θ-Al2O3, +1.6% axial strain in the [100] direction
functional: DFT-r2SCAN
lowest optical phonon at the zone centre (negative if imaginary): 193.6 cm⁻¹
mean lattice thermal conductivity at 300 K: 39.22 W/(m K)
mean lattice thermal conductivity at 300 K with a single isotope of each element: 39.28 W/(m K)
observed: unstrained Al2O3 (trigonal, R-3c): thermal conductivity = 35 W/(m K)

Rh3ScY2 in P4/mmm
functional: PET-OMAD-S (machine-learned potential)
lowest optical phonon at the zone centre (negative if imaginary): 71.90 cm⁻¹

GaInSc2N4 in Pm, at the lattice parameters of Sc2InAlN4
functional: DFT-HSE06
lowest optical phonon at the zone centre (negative if imaginary): 107.9 cm⁻¹

1T-HfSe2 in P-3m1, +3% [1-100]/[0001] shear strain
functional: HSE06+D3
lowest optical phonon at the zone centre (negative if imaginary): 104.7 cm⁻¹

RuNaF6 in R-3, +0.5% isotropic strain within the (0001) plane
functional: DFT-r2SCAN
lowest optical phonon at the zone centre (negative if imaginary): 80.52 cm⁻¹

ZnRuBa2O6 in Fm-3m
functional: DFT-r2SCAN
remark: not the ground state
lowest optical phonon at the zone centre (negative if imaginary): 120.7 cm⁻¹

ScPtNi2 in P4/mmm, at 10 GPa
functional: DFT-HSE06
lowest optical phonon at the zone centre (negative if imaginary): 172.5 cm⁻¹

GaCuBa in P4/nmm
functional: DFT-PBEsol
lowest optical phonon at the zone centre (negative if imaginary): 17.80 cm⁻¹